rhombohedral CrCuTe2 [R-3m] by HSE06 => maximum site-projected spin moment 3.310 Bohr magnetons
Cd4CoCu3 [P4/mmm] by r2SCAN (remark: doubtful) => heat of formation 0.13 eV atom⁻¹
Li2MnBr4 [Cmmm] by r2SCAN => maximum site-projected spin moment 4.612 Bohr magnetons, atomic orbital magnetic moment (most magnetic element) 0.006 Bohr magnetons
orthorhombic F2SSc2Se [Pmm2], m/n superlattice, m = 3, n = 3 by r2SCAN => mean atomic volume 14.5 A^3/atom
monoclinic ordered Cu2GeTe0.5S0.5Se2 [Cm], m/n superlattice, m = 1, n = 1 by PET-OMat-S (machine-learned potential) => GH 23.34 GPa, E_VRH 61.83 GPa, ω_max(Γ) of the simulation cell 267.3 cm^-1, ν (Hill average) 0.324, longitudinal sound velocity vl (polycrystalline) 4.083 km s⁻¹, polycrystalline shear wave velocity 2.082 km s⁻¹
trigonal FeHf3Se2Zr3 [P31m], m/n superlattice, m = 2, n = 2 by rVV10 => heat of formation -0.56 eV atom⁻¹
tetragonal ordered HgSe0.5S0.5 [P-4m2], m/n superlattice, m = 2, n = 2 by r2SCAN => bulk elastic modulus 54 GPa
rhombohedral CuPt3RhTa [R3m] by OFR2 => density of states within about 0.4 eV of the Fermi energy 0.774 states/eV per atom
Zr2TeSeS2 [Pm], 1 + 1 superlattice by HSE06+D3(BJ) => computed band gap 0.23 eV
BaAu2AlGa [Pmm2], 1 + 1 superlattice by OFR2 (remark: doubtful: differences from other cells or methods may come from unequal k-meshes, smearings or other settings) => density of states within about 0.4 eV of the Fermi energy 0.544 states/eV per atom
ZrMnGeC [P-6m2] by MS1 (remark: doubtful: it includes the strain energy of another functional's geometry) => heat of formation -0.38 eV atom⁻¹
B19′ NiTi by optB88-vdW => density of states within about 0.4 eV of the Fermi energy 0.883 states/eV per atom
tetragonal Hf4SnZn [P4/nmm], m/n superlattice, m = 2, n = 2 by PBEsol => bulk elastic modulus 109 GPa
Bi2TaNbO8 [P2], 1 + 1 superlattice by MACE-MPA-0 (machine-learned potential) => heat of formation -2.32 eV atom⁻¹
Ti3Ge [Pm-3n] by r2SCAN => heat of formation -0.44 eV atom⁻¹
hexagonal AlNbTa [P6_3/mmc] by vdW-DF-cx (remark: doubtful: it includes the strain energy of another functional's geometry) => heat of formation -0.15 eV atom⁻¹